Simulation summary

crystal & system & theory & remark & ¹⁷O NMR quadrupolar coupling parameter C_Q [MHz] \\
\hline
amorphous InGaZnO4 & O atom (bonded to 3 In and 1 Zn at 1.91 to 2.27 Å), defect-free, quenched sample 4 & LAK on r2SCAN geometries & such values missed their lab check; a learned potential made the glass & 2.20 \\